First-principles data

| formula | functional | remark | Schottky barrier Φ_n [eV] | Schottky barrier Φ_p [eV] |
|---|---|---|---|---|
| Si(001)/Ni₃Si interface, with W segregation | r2SCAN with HSE06 band edges | this method failed its lab check | 0.59 | 0.53 |